a-InGaZnO (In:Ga:Zn = 2:1:1), O atom (neighbours Zn at 1.87 Å (which has 4 O), Ga at 1.95 Å (5 O), Zn at 2.07 Å (4 O), In at 2.28 Å (5 O); 2.17 Å from the defect) at an O vacancy (charge +2; the missing O was bonded to 1 In, 1 Ga and 2 Zn; nearest metals Zn at 1.9 Å, Ga at 2.0 Å, In at 2.0 Å, Zn at 2.7 Å and Zn at 3.7 Å) by r²SCAN ΔSCF (remark: not checked against measurements; a learned potential made the glass; includes a lasting rearrangement of the glass; without the cell's charged background, about 0.2 eV higher per unit of positive charge) => core-level O 1s binding-energy shift (relative to its element's mean in the defect-free film) 0.33 eV
a-InGaZnO (In:Ga:Zn = 1:4:1), O atom (neighbours Ga at 1.82 Å (which has 3 O), Ga at 1.84 Å (4 O); 2.78 Å from the defect) at an O vacancy (charge 0; the missing O was bonded to 1 In and 2 Ga; nearest metals Ga at 1.6 Å, Ga at 1.7 Å, In at 2.0 Å, Ga at 3.0 Å and Ga at 3.3 Å) by LAK ΔSCF on r²SCAN geometries (remark: not checked against measurements; a learned potential made the glass) => core-level O 1s binding-energy shift (relative to its element's mean in the defect-free film) -0.44 eV
bilayer of a-ZrO$_2$ on top of a-SiO$_2$, O atom (bonded to 3 Zr at 2.08 to 2.11 Å; 4.3 Å into the amorphous ZrO2 from the interface) in a stack by PBEsol ΔSCF on HSE06 geometries (remark: atoms' shifts narrowly missed their lab check; one small model of the interface) => core-level O 1s binding-energy shift (relative to the mean line inside the amorphous ZrO2) -0.38 eV, initial-state part of the O 1s shift (relative to the mean line inside the amorphous ZrO2) -0.35 eV, final-state (screening) part of the O 1s shift (relative to the mean line inside the amorphous ZrO2) -0.03 eV
Al$_2$O$_3$-covered Al$_{0.25}$Ga$_{0.75}$N(0001), O atom (bonded to 3 Al at 1.74 to 1.84 Å; 2.8 Å from the defect's centre; 5.1 Å into the amorphous Al2O3 from the interface at the Ga face (0001) of Al0.25Ga0.75N) at an O vacancy (charge 0; 3.2 Å into the amorphous Al2O3 from the interface at the N face (000-1) of Al0.25Ga0.75N) in a stack by r²SCAN ΔSCF on HSE06 geometries (remark: atoms' shifts narrowly missed their lab check; one small model of the interface; the glass has partly ordered) => core-level O 1s binding-energy shift (relative to the same atom without the defect) -0.06 eV
amorphous Ga-Zn oxide (Ga:Zn = 1:5), O atom (of those within 4 Å) whose 1s level changes most at an O vacancy (charge +2) by HSE06 ΔSCF on r²SCAN geometries (remark: not checked against measurements; a learned potential made the glass; without the cell's charged background, about 0.2 eV higher per unit of positive charge; some sites include a lasting rearrangement of the glass) => core-level O 1s binding-energy shift (relative to its element's mean in the defect-free film, mean over 8 sites) 0.48 eV, core-level O 1s binding-energy shift (relative to its element's mean in the defect-free film, lowest of 8 sites) -0.92 eV, core-level O 1s binding-energy shift (relative to its element's mean in the defect-free film, highest of 8 sites) 1.34 eV
a-InGaZnO (In:Ga:Zn = 1:1:2), O atom (neighbours Zn at 2.02 Å (which has 4 O), In at 2.15 Å (5 O), In at 2.15 Å (6 O), In at 2.17 Å (5 O)), pristine, quenched model 2 by r²SCAN ΔSCF (remark: not checked against measurements; a learned potential made the glass) => core-level O 1s binding-energy shift (relative to its element's mean in the defect-free film) 0.18 eV
a-InGaZnO$_4$ (low density, 4.75 g/cc), O atom (of a hydroxyl; neighbours Zn at 2.11 Å (which has 4 O), In at 2.24 Å (5 O), Zn at 2.25 Å (4 O); H at 0.975 Å; 0.98 Å from the defect) at interstitial H (charge +1; as a hydroxyl; nearest metals Zn at 2.4 Å, Zn at 2.4 Å, Ga at 2.7 Å, In at 2.9 Å and Zn at 3.4 Å) by HSE06 ΔSCF on r²SCAN geometries (remark: a learned potential made the glass; without the cell's charged background, about 0.2 eV higher per unit of positive charge) => core-level O 1s binding-energy shift (relative to its element's mean in the defect-free film) 1.41 eV
alpha-quartz silicon(IV) oxide (space group P3$_2$21), defect pair of a C-for-O substitution and a Cu interstitial defect ($\mathrm{C_{O}}$–$\mathrm{Cu_{i}}$), charge -1, atom: O with 1 Si at 1.57 Å and 1 Cu at 1.79 Å, 1.8 Å from the defect by HSE06 ΔSCF on r²SCAN geometries (remark: such values missed their lab check) => core-level O 1s binding-energy shift (relative to the perfect crystal) -3.12 eV
SiO$_2$ layer on the (001) surface of silicon, O atom (bonded to 2 Si at 1.63 Å with an angle of 130°; 3.1 Å from the defect's centre; 2.9 Å into the amorphous SiO2 from the interface) at a Si dangling bond (backed by three Si, a model of the Pb1 centre) with added NH2 (charge 0; 0.6 Å into the amorphous SiO2 from the interface) in a stack by HSE06 ΔSCF (remark: atoms' shifts narrowly missed their lab check; one small model of the interface) => core-level O 1s binding-energy shift (relative to the same atom without the defect) 0.09 eV
uncovered (110) face of tungsten, O atom (in Cl2MoO; bonded to Mo, and to W of the surface) of the adsorbed product of the step MoO2Cl2 → MoOCl2* + O*, surface coverage 0.88 nm⁻² by RPBE ΔSCF on r²SCAN+rVV10 geometries (remark: not checked against measurements; the product may have lower forms) => core-level O 1s binding-energy shift (relative to O bonded to Mo in gaseous MoO2Cl2, after adding the adsorbate-free surface's work function) -3.51 eV
HfO$_2$-covered GaN(0001), O atom (bonded to 4 Hf at 2.07 to 2.28 Å; 4.8 Å into the amorphous HfO2 from the interface at the Ga face (0001) of GaN) in a stack by PBEsol ΔSCF on HSE06 geometries (remark: atoms' shifts narrowly missed their lab check; one small model of the interface) => core-level O 1s binding-energy shift (relative to the mean line inside the amorphous HfO2) 0.15 eV, initial-state part of the O 1s shift (relative to the mean line inside the amorphous HfO2) 0.12 eV, final-state (screening) part of the O 1s shift (relative to the mean line inside the amorphous HfO2) 0.03 eV
SiO$_2$ on the polar planes of GaN, O atom (bonded to 2 Si at 1.61 to 1.63 Å with an angle of 143°; 4.8 Å from the defect's centre; 3.2 Å into the amorphous SiO2 from the interface at the Ga face (0001) of GaN) at an O vacancy (charge 0; 1.2 Å into the amorphous SiO2 from the interface at the Ga face (0001) of GaN) in a stack by r²SCAN ΔSCF on HSE06 geometries (remark: atoms' shifts narrowly missed their lab check; one small model of the interface) => core-level O 1s binding-energy shift (relative to the same atom without the defect) 0.05 eV
a-InGaZnO (In:Ga:Zn = 2:1:2), O atom (neighbours In at 2.11 Å (which has 5 O), In at 2.18 Å (6 O), In at 2.18 Å (6 O), In at 2.46 Å (6 O)), pristine, quenched model 2 by LAK ΔSCF on r²SCAN geometries (remark: not checked against measurements; a learned potential made the glass) => core-level O 1s binding-energy shift (relative to its element's mean in the defect-free film) -0.16 eV
diamond-cubic Ge (space group Fd-3m), S on Ge's site next to interstitial O, at the measured lattice, charge +2, atom: O with 2 Ge at 1.76 to 1.81 Å, part of the defect by PBEsol ΔSCF on r²SCAN geometries (remark: such values missed their lab check; one k-point can split like atoms by about 0.3 eV; less sure, as charge may have moved towards the hole) => core-level O 1s binding-energy shift (relative to interstitial O at charge 0) 0.64 eV
bilayer of a-ZrO$_2$ on top of a-Al$_2$O$_3$, O atom (bonded to 3 Al at 1.77 to 2.04 Å and 1 Zr at 2.76 Å; 2.4 Å from the defect's centre; 1.6 Å into the amorphous Al2O3 from the interface) at an O vacancy (charge +2; 0.3 Å into the amorphous Al2O3 from the interface) in a stack by r²SCAN ΔSCF on HSE06 geometries (remark: atoms' shifts narrowly missed their lab check; one small model of the interface; includes a wider rearrangement of the stack; atoms move off their sites; the defect has rebonded away from its first site; not converged with the cell's size) => core-level O 1s binding-energy shift (relative to the same atom without the defect) 0.31 eV
amorphous In-Ga mixed oxide with a molar In-to-Ga ratio of 1:1, O atom (of a hydroxyl; neighbours Ga at 1.91 Å (which has 5 O), Ga at 2.03 Å (5 O), In at 2.63 Å (7 O); H at 0.985 Å; 0.99 Å from the defect) at interstitial H (charge -1; as a hydroxyl; nearest metals Ga at 2.5 Å, Ga at 2.5 Å, Ga at 2.5 Å, In at 2.5 Å and Ga at 3.1 Å) by LAK ΔSCF on r²SCAN geometries (remark: a learned potential made the glass; metals trap two of the electrons, and in HSE06 such forms are almost never as stable as charge +1; includes a lasting rearrangement of the glass; without the cell's charged background, about 0.2 eV higher per unit of positive charge) => core-level O 1s binding-energy shift (relative to its element's mean in the defect-free film) 1.19 eV
bare Pnma-NiSi(010) (shortest cell edge along b), O atom (bonded to H and C, and to Si of the surface; donating an H bond to O) of intact adsorbed acetylacetone (enol), surface coverage 0.89 nm⁻² by RPBE ΔSCF on r²SCAN+rVV10 geometries (remark: not checked against measurements; the thin slab distorts; the surface is metastable, as it has a lower form) => core-level O 1s binding-energy shift (relative to O bonded to H and C in gaseous Hacac, after adding the adsorbate-free surface's work function) -0.75 eV
amorphous In-Ga-Zn oxide (In:Ga:Zn = 4:2:3), O atom (neighbours In at 2.01 Å (which has 5 O), In at 2.12 Å (6 O), In at 2.20 Å (5 O); 2.64 Å from the defect) at an O vacancy holding one H (charge -1; as H on metal; the missing O was bonded to 2 In and 1 Ga; nearest metals In at 1.9 Å, In at 2.1 Å, Ga at 2.9 Å, In at 3.1 Å and Ga at 3.2 Å) by r²SCAN ΔSCF (remark: not checked against measurements; a learned potential made the glass; it may ionize in a larger cell; metals trap two of the electrons, and in HSE06 such forms are almost never as stable as charge +1; includes a lasting rearrangement of the glass; without the cell's charged background, about 0.2 eV higher per unit of positive charge) => core-level O 1s binding-energy shift (relative to its element's mean in the defect-free film) -0.63 eV
amorphous In-Ga-Zn oxide (In:Ga:Zn = 3:1:2), O atom (of a hydroxyl; neighbours Zn at 1.94 Å (which has 4 O), In at 2.23 Å (6 O), Ga at 2.33 Å (5 O); H at 0.980 Å; 0.98 Å from the defect) at interstitial H (charge -1; as a hydroxyl; nearest metals Zn at 2.5 Å, Ga at 2.9 Å, In at 2.9 Å, Ga at 2.9 Å and In at 3.0 Å) by r²SCAN ΔSCF (remark: a learned potential made the glass; it may ionize in a larger cell; metals trap two of the electrons, and in HSE06 such forms are almost never as stable as charge +1; without the cell's charged background, about 0.2 eV higher per unit of positive charge) => core-level O 1s binding-energy shift (relative to its element's mean in the defect-free film) 1.61 eV
wurtzite GaN (space group P63mc), O on N's site next to Zn on Ga's site, charge 0, atom: O with 3 Ga at 1.96 to 1.98 Å and 1 Zn at 2.19 Å, part of the defect by HSE06 ΔSCF on r²SCAN geometries (remark: such values missed their lab check) => core-level O 1s binding-energy shift (relative to O on N's site at charge +1) -0.76 eV
Mo(110), with half a layer of O in threefold hollows (2×1), O atom (in C5MoO5; bonded to C, and to Mo of the surface; O-C 1.18 Å, O-surface Mo 2.46 Å) of reacted Mo(CO)6 (split into C5MoO5 (on Mo and O) and CO (on Mo)), coverage 0.89 per nm² by RPBE ΔSCF on r²SCAN+rVV10 geometries (remark: not checked against measurements; other products may be lower) => core-level O 1s binding-energy shift (relative to O bonded to C in gaseous hexacarbonylmolybdenum, after adding the adsorbate-free surface's work function) -2.80 eV
HfO$_2$/SiO$_2$ on Si$_{0.75}$Ge$_{0.25}$(001) pseudomorphically strained to Si, O atom (bonded to 2 Si at 1.61 to 1.65 Å with an angle of 148°; 2.2 Å from the defect's centre; 1.1 Å into the amorphous SiO2 from the Si0.75Ge0.25/SiO2 interface at the channel's upper face) at an O vacancy (charge 0; at the Si0.75Ge0.25/SiO2 interface at the channel's upper face) in a stack by PBEsol ΔSCF on HSE06 geometries (remark: atoms' shifts narrowly missed their lab check; one small model of the interface; the alloy is an ordered stand-in) => core-level O 1s binding-energy shift (relative to the same atom without the defect) -0.09 eV, initial-state part of the O 1s shift (relative to the same atom without the defect) 0.11 eV, final-state (screening) part of the O 1s shift (relative to the same atom without the defect) -0.20 eV
sapphire (aluminium oxide), Na-for-Al substitution (NaAl), charge -2, atom: O with 3 Al at 1.77 to 1.87 Å and 1 Na at 2.04 Å, 2.0 Å from the defect by PBEsol ΔSCF on r²SCAN geometries (remark: such values missed their lab check) => core-level O 1s binding-energy shift (relative to the perfect crystal) -1.70 eV
bilayer of a-Al$_2$O$_3$ on top of a-InGa$_3$Zn$_2$O$_8$, O atom (bonded to 1 H at 0.96 Å, 1 Ga at 1.95 Å and 1 Zn at 2.06 Å; bonded to the added H; 1.6 Å into the amorphous InGa3Zn2O8 from the interface) at an O vacancy with added 2 H (charge +2; 0.9 Å into the amorphous InGa3Zn2O8 from the interface) in a stack by PBEsol ΔSCF on HSE06 geometries (remark: atoms' shifts narrowly missed their lab check; one small model of the interface; includes a wider rearrangement of the stack) => core-level O 1s binding-energy shift (relative to the mean line inside the amorphous InGa3Zn2O8 without the defect) 1.40 eV, initial-state part of the O 1s shift (relative to the mean line inside the amorphous InGa3Zn2O8 without the defect) 0.61 eV, final-state (screening) part of the O 1s shift (relative to the mean line inside the amorphous InGa3Zn2O8 without the defect) 0.79 eV
monoclinic HfO$_2$($\bar{1}$11) fluorinated to 18.3 F atoms/nm², O atom (bonded to C, and to Hf of the surface) of intact adsorbed acetylacetone (enol), surface coverage 0.76 nm⁻² by r²SCAN ΔSCF on r²SCAN+rVV10 geometries (remark: not checked against measurements; the surface is metastable, as it has a lower form; a bond of the surface opens) => core-level O 1s binding-energy shift (relative to O bonded to C in gaseous Hacac) 2.45 eV, initial-state part of the O 1s shift (relative to O bonded to C in gaseous Hacac) 3.59 eV, final-state (screening) part of the O 1s shift (relative to O bonded to C in gaseous Hacac) -1.14 eV
4H-SiC/SiO$_2$ heterostructure formed on the polar faces, O atom (bonded to 1 H at 0.96 Å and 1 Si at 1.60 Å with an angle of 120°; 3.3 Å into the amorphous SiO2 from the interface at the Si face (0001) of 4H-SiC) in a stack by HSE06 ΔSCF (remark: atoms' shifts narrowly missed their lab check; one small model of the interface) => core-level O 1s binding-energy shift (relative to the mean line inside the amorphous SiO2) -0.44 eV
bare Pt(111), O atom (in O3Ru; bonded to Ru, and to Pt of the surface; one of 2 alike) of the adsorbed product of the step RuO4 → RuO3* + O*, coverage 0.94 per nm² by PBEsol ΔSCF on r²SCAN+rVV10 geometries (remark: not checked against measurements; the program warned about the relaxation's electronic state; the product may have lower forms) => core-level O 1s binding-energy shift (relative to O bonded to Ru in gaseous RuO4, after adding the adsorbate-free surface's work function) -3.49 eV
(2×2) phase of fcc-site O on Ir(111) at 1/4 ML coverage, O atom (in O2; bonded to O, and to Ir of the surface) of reacted O3 (split into O2 (on Ir) and O (on Ir)), surface coverage 0.98 nm⁻² by RPBE ΔSCF on r²SCAN+rVV10 geometries (remark: not checked against measurements; other products may be lower) => core-level O 1s binding-energy shift (relative to O bonded to 2 O in gaseous O3, after adding the adsorbate-free surface's work function) -10.84 eV
amorphous Y2O3 on amorphous SiO2, O atom (bonded to 1 Si at 1.62 Å and 2 Y at 2.24 to 2.64 Å; 1.0 Å into the amorphous Y2O3 from the interface) in a stack by HSE06 ΔSCF (remark: atoms' shifts narrowly missed their lab check; one small model of the interface) => core-level O 1s binding-energy shift (relative to the mean line inside the amorphous Y2O3) 1.03 eV
Si(111) surface with each outermost Si atom capped by one H atom, O atom (bonded to Ru, and to Si of the surface; one of 2 alike) of intact adsorbed RuO4, surface coverage 0.87 nm⁻² by r²SCAN ΔSCF on r²SCAN+rVV10 geometries (remark: not checked against measurements; at best metastable, as a reacted form is lower; a bond of the surface opens; less sure, as electrons probably drifted into a level that the hole pulls down) => core-level O 1s binding-energy shift (relative to O bonded to Ru in gaseous RuO4) -3.63 eV, final-state (screening) part of the O 1s shift (relative to O bonded to Ru in gaseous RuO4) -1.71 eV
orthorhombic Hf0.5Zr0.5O2(100) on amorphous SiO2, O atom (bonded to 2 Zr at 2.04 to 2.17 Å and 1 Hf at 2.15 Å; 2.4 Å from the defect's centre; 1.9 Å into the orthorhombic Hf0.5Zr0.5O2 from the interface) at interstitial H (charge -1; 0.4 Å into the amorphous SiO2 from the interface) in a stack by r²SCAN ΔSCF on HSE06 geometries (remark: atoms' shifts narrowly missed their lab check; one small model of the interface; the alloy is an ordered stand-in) => core-level O 1s binding-energy shift (relative to the mean line inside the orthorhombic Hf0.5Zr0.5O2 without the defect) -0.35 eV
cubic Sc2O3 (space group Ia-3), vacancy of O next to a vacancy of O, charge 0, atom: O with 4 Sc at 2.10 to 2.15 Å, 2.7 Å from the defect by r²SCAN ΔSCF (remark: such values missed their lab check) => core-level O 1s binding-energy shift (relative to the perfect crystal) -0.01 eV, initial-state part of the O 1s shift (relative to the perfect crystal) 0.13 eV, final-state (screening) part of the O 1s shift (relative to the perfect crystal) -0.14 eV